## monoclinic HfO2 in P21/c, monoclinic, lanthanum-yttrium pair (La(Hf)–Y(Hf)), charge -1, spin 1/2, about C1 symmetry, nucleus: Hf with 7 O at 2.03 to 2.30 Å, 4.0 Å from the atom with the most spin
HSE06 results
remark: this charge is never the stable one; the isotropic part lacks core polarization
principal component of A(¹⁷⁷Hf) with the smallest absolute value: 4.22 MHz
principal component of A(¹⁷⁷Hf) with the second-largest magnitude: 4.29 MHz
¹⁷⁷Hf HFC principal value Aii (greatest in magnitude): 14.2 MHz